Crystal	Space group	Case	Theory	Remark	Co-Al bond length (most elongated bond) at an average linear strain of 0% [Å]	Co-Al bond length (most elongated bond) at an average linear strain of 0.8% [Å]	Co-Al bond length (most elongated bond) at an average linear strain of 2% [Å]	Co-Al bond length (most elongated bond) at an average linear strain of 4% [Å]	Co-Al bond length (most elongated bond) at an average linear strain of 6% [Å]	Co-Al bond length (most elongated bond) at an average linear strain of 8% [Å]
cobalt aluminide	Pm-3m, #221	triaxial tension, σ1 = σ2 = σ3	DFT-r2SCAN	run without spin, though a magnetic state lies lower at the highest stress	2.442	2.462	2.491	2.540	2.589	2.637